First-principles data

[TPSS] InGa₆As₇ (R3), C(As) (site 2 of 3), 1 in 14 (remark: doubtful: it includes the strain energy of another functional's geometry): substitution energy E_sub = 2.40 eV
[r²SCAN+SOC] MgAu₆ (P4/mmm), Ag(Au) (8-fold site), 1 in 24 (remark: doubtful: it includes the strain energy of another functional's geometry): substitution energy E_sub = 0.03 eV